At the r²SCAN level, a 2D form of SnS2 shows an electron affinity of 5.15 eV.

According to SCAN, cubic CaCl2 [Fm-3m, cubic] has a bulk modulus of 43 GPa.

According to GW (G₀W₀@PBE), rutile-type MgH2 has a calculated band gap of 5.79 eV.

According to rev-vdW-DF2, tetragonal ordered MgSn0.5Si0.5N2 [I-4, tetragonal] has a calculated smallest direct gap of 2.361 eV.

According to MACE-MPA-0 (machine-learned potential), tetragonal CaYPS [P4/mmm, tetragonal] (ε_biax = -0.8% in the (100) plane) has a volume of 22.8 Å³/atom.

At the HSE06@PBE level, In3Ga3S2Se4 [Cm] (-2% uniaxial strain along [100]) shows a calculated band gap of 1.29 eV.

At the HSE06 level, zinc-blende AlP [F-43m, cubic] shows a calculated smallest direct gap of 4.020 eV. As measured, AlP (F-43m) has a smallest direct gap of 3.6 eV (298 K).

At the PBEsol level, rutile SnO2 (ε_biax = +2% in the (001) plane) (remark: without LO-TO splitting) shows a highest zone-center phonon of 701 cm-1. In the lab, unstrained SnO2 (rutile, P42/mnm) shows a highest zone-centre phonon of 776 cm⁻¹ (single crystal, B2g, Raman).

According to PBEsol, trigonal Ga2AlN3 [P3m1, trigonal] has an electron effective mass of 0.22 m_e.

At the r²SCAN level, orthorhombic Ta2TiAl9 [Fmmm, orthorhombic] shows a density of states within about 0.4 eV of the Fermi level of 0.252 states/eV per atom.

At the PBEsol level, tetragonal YScN2 [P4/mmm, tetragonal] (uniaxial strain ∥ [110]: -1%) (remark: without LO-TO splitting) shows a highest zone-center phonon of 523 cm-1.

At the MACE-MPA-0 (machine-learned potential) level, cubic Pt3As2Se2 [I2_13, cubic] (remark: without LO-TO splitting) shows a highest zone-center phonon of 214 cm-1.